{"compound": "BaMnZnF6", "space_group": "P312", "method": "LDA+U", "electron band mass [m₀]": 0.51}